DFT results

1. Sr4YSc7O16 (Pm): DFT (r2SCAN) volume per atom 12.7 Å³/atom
2. BaLi2SiTe3Se (Cm): DFT (r2SCAN) softest optical mode frequency at q = 0 (negative if unstable) 49.76 cm-1
3. Ba2CaZn3O3S3 (R3): r2SCAN+D3(BJ)-ATM static dielectric constant ε0 11.4
4. Co4AlIn2Ge (Pmmm), +3% biaxial strain in the (001) plane: DFT (LDA) total magnetic moment per atom 0.25 μ_B/atom
5. GaScAl3N5 (P1): PET-MAD-S 1.6 (machine-learned potential) formation energy -1.45 eV atom⁻¹
6. NiCu2Al3 (Cmmm): hybrid DFT (HSE06) calculated electronic band gap 0.00 eV
7. SnPb2SiO8 (C2/m): DFT (LDA) (remark: without LO-TO splitting) ω_max(Γ) 737 cm-1
8. MgZnS2 (Pna21): DFT (r2SCAN) formation energy -1.32 eV atom⁻¹
9. Ba2AuP (Fm-3m): DFT (PBEsol) electron effective mass 0.13 m0
10. Ti4Co7Ni (P2/m): DFT (r2SCAN) shortest center-to-vertex distance in the Ti coordination polyhedron 2.714 Å, distance from Ti to its farthest first-shell neighbor 2.866 Å
11. Au4Si (I-42m): r2SCAN+D3(BJ) volume per atom 17.7 Å³/atom
12. ZrSiP2 (Pm): BEEF-vdW DOS within ~0.2 eV of EF 0.039 states/eV per atom